When tetragonal AlBAs2 (P-4m2, no. 115) is calculated with PET-OMat-S (machine-learned potential) (remark: doubtful: the cell and its end members may not have kept one structure), the energy of mixing from BAs and AlAs in the F-43m structure is 204.0 meV/atom.